Computed values

With PET-OMat-S (machine-learned potential), we obtain for Sc₂Se₃ (#71) (+1% uniaxial strain along [010], other dimensions held) an E_strain of 1.024 meV/atom and a uniaxial stress σ (positive in tension) of 1.309 GPa.

With GGA-PBEsol, we obtain for BaMgSe₂ (#63) a m_h* (harmonic average over directions) of 0.507 m_0.

With HSE06 hybrid DFT, we obtain for Cs₂Sn₂Cl₅I (#38) (-2% biaxial strain in the (001) plane) an a-axis length of 5.508 angstrom, a lattice constant b of 11.69 angstrom, a length of lattice vector c of 11.62 angstrom, a mass density of 3.583 g/cm^3, an average distance from each atom to its closest neighbor of 2.885 angstrom and a min. Cs–1NN distance of 3.549 angstrom.

Calculations on BaAl₂SiSe₆ (#1) with GGA-PBEsol yield a softest optical mode frequency at q = 0 (negative if unstable) of 48.57 cm-1.